Simulation summary

formula  space group  method  atomic volume [A^3/atom]
Mg₂ScSbN₄  P2/c  r²SCAN+rVV10  11